With PET-OMAD-S (machine-learned potential), we obtain for B19 RhMo (-1.2% uniaxial strain along [010]) an atomic volume of 14 Å³ per atom. Calculations on CrVB2 in Amm2 (at 10 GPa) with r2SCAN+rVV10 yield an atomic volume of 8 Å³ per atom.